Simulation summary

At the r²SCAN ΔSCF on r²SCAN+rVV10 geometries level, a Si atom (in C6H16NSi; bonded to 2 H and N, and to F of the surface) of reacted SiH3(NiPr2) (split into C6H16FNSi (with F from the slab, with no bond to the surface) and H (on Si)) on Si(100)-(2×1) with the dangling bond of every dimer atom saturated by one F (surface coverage 0.85 nm⁻²) (remark: its lab check passed, but had no case like this; other products may be lower) shows a Si 2p3/2 binding energy (referenced to the vacuum level of the adsorbate-free surface, calibrated to one measured line) of 107.10 eV, a Si 2p3/2 core-level shift with respect to the substrate line of 1.56 eV, an initial-state component of the Si 2p3/2 binding energy shift with respect to the substrate line of -0.64 eV and a final-state term of ΔE_B(Si 2p3/2) relative to the substrate peak of 2.20 eV.
At the RPBE ΔSCF on r²SCAN+rVV10 geometries level, a surface Si atom (bonded to 4 Ni and Si, and to Ru of the adsorbate; 0.2 Å above the adsorbate-free surface's top heavy atom; one of 2 alike) beside intact adsorbed RuCp2 on clean NiSi(010) surface (indexed in Pnma with b as the shortest axis) (surface coverage 0.89 nm⁻²) (remark: its lab check passed, but had no case like this; the thin slab distorts; the surface is metastable, as it has a lower form; partly dissociated, with a bond stretched by over 18%) shows a BE(Si 2p3/2) relative to the Fermi edge with single-line experimental calibration of 99.22 eV and a Si 2p3/2 core-level shift with respect to the substrate line of -0.46 eV.
At the PBEsol ΔSCF on r²SCAN+rVV10 geometries level, a surface Si atom (bonded to 3 N, and to S of the adsorbate; 0.2 Å above the adsorbate-free surface's top heavy atom) beside intact adsorbed H2S on pristine β-Si3N4(10-10) (surface coverage 0.76 nm⁻²) (remark: its lab check passed, but had no case like this) shows a Si 2p3/2 binding energy (referenced to the vacuum level of the adsorbate-free surface, calibrated to one measured line) of 108.07 eV and a Si 2p3/2 core-level shift with respect to the substrate line of 0.80 eV.
At the r²SCAN ΔSCF on r²SCAN+rVV10 geometries level, a surface Si atom (bonded to Si and 4 Ti, and to Ti of the adsorbate; level with the adsorbate-free surface's top heavy atom; one of 2 alike) beside intact adsorbed Ti(NMe2)4 on pristine (001) facet of C54-type TiSi2 (surface coverage 0.64 nm⁻²) (remark: its lab check passed, but had no case like this; the thin slab distorts; the surface is metastable, as it has a lower form; partly dissociated, with a bond stretched by over 18%) shows a BE(Si 2p3/2) relative to the Fermi edge with single-line experimental calibration of 98.97 eV, a Si 2p3/2 core-level shift with respect to the substrate line of 0.00 eV, an initial-state component of the Si 2p3/2 binding energy shift with respect to the substrate line of 0.11 eV and a final-state term of ΔE_B(Si 2p3/2) relative to the substrate peak of -0.11 eV.
At the r²SCAN ΔSCF on r²SCAN+rVV10 geometries level, a surface Si atom (bonded to 2 Si and Ge, and to O of the adsorbate; 2.8 Å below the adsorbate-free surface's top heavy atom) beside reacted RuO4 (split into O2Ru (on Ge and Si), O (on Si) and O (on Ge and Si)) on Si0.5Ge0.5(100), with OH on each dimer's Si and H on its Ge, on alternate sides of the row (coverage 0.82 per nm²) (remark: its lab check passed, but had no case like this; one random arrangement of the alloy; other products may be lower) shows a Si 2p3/2 binding energy (referenced to the vacuum level of the adsorbate-free surface, calibrated to one measured line) of 104.73 eV, a Si 2p3/2 core-level shift with respect to the substrate line of 1.09 eV, an initial-state component of the Si 2p3/2 binding energy shift with respect to the substrate line of 0.77 eV and a final-state term of ΔE_B(Si 2p3/2) relative to the substrate peak of 0.32 eV.
According to PBEsol ΔSCF on r²SCAN+rVV10 geometries, a Si atom (bonded to 3 Cl and Si, and to 2 O of the surface) of intact adsorbed Si2Cl6 on a-HfO2 (6.7 OH/nm²) (surface coverage 0.84 nm⁻²) (remark: its lab check passed, but had no case like this; one small patch, and a learned potential made the glass; at best metastable, as a reacted form is lower) has a Si 2p3/2 binding energy (referenced to the vacuum level of the adsorbate-free surface, calibrated to one measured line) of 106.75 eV.
At the PBEsol ΔSCF on r²SCAN+rVV10 geometries level, a Si atom (in SiH2; bonded to 2 H, and to 3 Ta of the surface) of the adsorbed product of the step SiH2Cl* → SiH2* + Cl* (earlier: SiH2Cl2 dissociates at its bond to Cl) on bare Ta(110) slab (surface coverage 0.81 nm⁻²) (remark: its lab check passed, but had no case like this; the product may have lower forms) shows a BE(Si 2p3/2) relative to the Fermi edge with single-line experimental calibration of 99.02 eV.
According to r²SCAN ΔSCF on r²SCAN+rVV10 geometries, a surface Si atom (bonded to 3 O, and to O of the adsorbate; 1.6 Å below the adsorbate-free surface's top heavy atom) beside reacted O3 (split into H2NO (with NH2 from the slab, with no bond to the surface) and O2 (on Si)) on SiO2(101) (α-cristobalite, 4.9 NH2 nm⁻²) (surface coverage 0.61 nm⁻²) (remark: its lab check passed, but had no case like this; one of several forms of this termination; the surface is metastable, as it has a lower form; other products may be lower) has a Si 2p3/2 binding energy (referenced to the vacuum level of the adsorbate-free surface, calibrated to one measured line) of 107.09 eV, a Si 2p3/2 core-level shift with respect to the substrate line of 0.07 eV, an initial-state component of the Si 2p3/2 binding energy shift with respect to the substrate line of 0.15 eV and a final-state term of ΔE_B(Si 2p3/2) relative to the substrate peak of -0.08 eV.
At the HSE06 ΔSCF on r²SCAN+rVV10 geometries level, a surface Si atom (bonded to O and N, and to 2 O of the adsorbate; 1.6 Å below the adsorbate-free surface's top heavy atom) beside reacted RuO4 (turned into H2NO4Ru (with NH2 from the slab, on Si)) on amorphous Si2N2O with 1.7 NH2, 3.4 OH and 3.4 NH per nm² (coverage 0.85 per nm²) (remark: its lab check passed, but had no case like this; one small patch, and a learned potential made the glass; the surface is metastable, as it has a lower form; other products may be lower; less sure, as electrons probably drifted into a level that the hole pulls down) shows a Si 2p3/2 binding energy (referenced to the vacuum level of the adsorbate-free surface, calibrated to one measured line) of 107.00 eV and a Si 2p3/2 core-level shift with respect to the substrate line of 0.30 eV.
According to PBEsol ΔSCF on r²SCAN+rVV10 geometries, a Si atom (bonded to N and 3 C; one of 2 alike) of intact adsorbed SiMe3(NHSiMe3) on bare AlN(10-10) (coverage 0.59 per nm²) (remark: its lab check passed, but had no case like this; at best metastable, as a reacted form is lower) has a Si 2p3/2 binding energy (referenced to the vacuum level of the adsorbate-free surface, calibrated to one measured line) of 106.55 eV.
According to RPBE ΔSCF on r²SCAN+rVV10 geometries, a Si atom (in BrH2Si; bonded to 2 H and Br, and to 3 Cu of the surface) of reacted SiH2Br2 (split into BrH2Si (on Cu) and Br (on Cu)) on bare Cu(111) (coverage 1.14 per nm²) (remark: its lab check passed, but had no case like this; other products may be lower) has a BE(Si 2p3/2) relative to the Fermi edge with single-line experimental calibration of 100.26 eV.
According to PBEsol ΔSCF on r²SCAN+rVV10 geometries, a Si atom (bonded to 2 H and 2 N, and to N of the surface) of intact adsorbed SiH2(NHtBu)2 on distorted form of the adsorbate-free c-TaN(100) surface (surface coverage 0.65 nm⁻²) (remark: its lab check passed, but had no case like this; the thin slab distorts; the surface is metastable, as it has a lower form; the slab is probably too thin, so it may be 0.4 eV off) has a BE(Si 2p3/2) relative to the Fermi edge with single-line experimental calibration of 102.20 eV.
According to r²SCAN ΔSCF on r²SCAN+rVV10 geometries, a surface Si atom (bonded to 3 C, and to Cl of the adsorbate; 0.2 Å below the adsorbate-free surface's top heavy atom; one of 2 alike) beside reacted BCl3 (split into BCl2 (on C and Si) and Cl (on Si)) on clean 4H-SiC(11-20) surface (surface coverage 0.93 nm⁻²) (remark: its lab check passed, but had no case like this; other products may be lower) has a Si 2p3/2 binding energy (referenced to the vacuum level of the adsorbate-free surface, calibrated to one measured line) of 105.83 eV, a Si 2p3/2 core-level shift with respect to the substrate line of 0.30 eV, an initial-state component of the Si 2p3/2 binding energy shift with respect to the substrate line of 0.19 eV and a final-state term of ΔE_B(Si 2p3/2) relative to the substrate peak of 0.11 eV.
According to PBEsol ΔSCF on r²SCAN+rVV10 geometries, a Si atom (in Cl4Si2; bonded to 2 Cl and Si, and to O of the surface; Si-Cl 2.04 Å, Si-Si 2.36 Å, Si-surface O 1.60 Å) of reacted Si2Cl6 (split into Cl4Si2 (on O) and 2 × Cl (on Ga)) on pristine β-Ga2O3(010) (surface coverage 0.73 nm⁻²) (remark: its lab check passed, but had no case like this; the surface is metastable, as it has a lower form; other products may be lower) has a Si 2p3/2 binding energy (referenced to the vacuum level of the adsorbate-free surface, calibrated to one measured line) of 107.38 eV.
According to RPBE ΔSCF on r²SCAN+rVV10 geometries, a surface Si atom (bonded to 4 Co and 3 Si, and to Mo of the adsorbate; 1.5 Å below the adsorbate-free surface's top heavy atom) beside reacted MoOCl4 (split into Cl2MoO (on Co and Si), Cl (on Si) and Cl (on Co and Si)) on clean Si-Co-Si trilayer-terminated CoSi2(111) (surface coverage 0.91 nm⁻²) (remark: its lab check passed, but had no case like this; other products may be lower) has a BE(Si 2p3/2) relative to the Fermi edge with single-line experimental calibration of 99.58 eV and a Si 2p3/2 core-level shift with respect to the substrate line of 0.09 eV.
According to r²SCAN ΔSCF on r²SCAN+rVV10 geometries, a Si atom (bonded to 2 H and 2 Cl) of intact adsorbed SiH2Cl2 on bare amorphous Al2O3 substrate (surface coverage 0.90 nm⁻²) (remark: its lab check passed, but had no case like this; one small patch, and a learned potential made the glass; at best metastable, as a reacted form is lower) has a Si 2p3/2 binding energy (referenced to the vacuum level of the adsorbate-free surface, calibrated to one measured line) of 108.80 eV.
According to PBEsol ΔSCF on r²SCAN+rVV10 geometries, a Si atom (in a molecule with no bond to the surface; bonded to O and 3 C) of intact adsorbed SiMe3(OEt) on (2×2)-O_hcp/Ru(0001) at θ_O = 0.25 (surface coverage 0.99 nm⁻²) (remark: its lab check passed, but had no case like this; the hole is probably overscreened in this small cell) has a BE(Si 2p3/2) relative to the Fermi edge with single-line experimental calibration of 100.80 eV.
According to r²SCAN ΔSCF on r²SCAN+rVV10 geometries, a Si atom (bonded to N and 3 C) of intact adsorbed SiMe3(NMe2) on clean anatase-TiO2(101) slab (surface coverage 0.86 nm⁻²) (remark: its lab check passed, but had no case like this) has a Si 2p3/2 binding energy (referenced to the vacuum level of the adsorbate-free surface, calibrated to one measured line) of 106.14 eV.
According to HSE06 ΔSCF on r²SCAN+rVV10 geometries, a Si atom (bonded to 3 H and N; one of 2 alike) of intact adsorbed trisilylamine on hydroxylated monoclinic ZrO2(-111) surface (4.5 bridging OH/nm²) (surface coverage 0.75 nm⁻²) (remark: its lab check passed, but had no case like this) has a Si 2p3/2 binding energy (referenced to the vacuum level of the adsorbate-free surface, calibrated to one measured line) of 105.57 eV.
At the r²SCAN ΔSCF on r²SCAN+rVV10 geometries level, a Si atom (bonded to 2 F, and to 3 Mo of the surface) of intact adsorbed SiF2 on bare Mo(110) slab (surface coverage 0.89 nm⁻²) (remark: its lab check passed, but had no case like this) shows a BE(Si 2p3/2) relative to the Fermi edge with single-line experimental calibration of 100.45 eV.
According to PBEsol ΔSCF on r²SCAN+rVV10 geometries, a Si atom (bonded to N and H, and to 3 W of the surface) of intact adsorbed SiH3(NiPr2) on bare W(110) slab (surface coverage 0.88 nm⁻²) (remark: its lab check passed, but had no case like this; partly dissociated, with a bond stretched by over 18%; at best metastable, as a reacted form is lower) has a BE(Si 2p3/2) relative to the Fermi edge with single-line experimental calibration of 100.38 eV.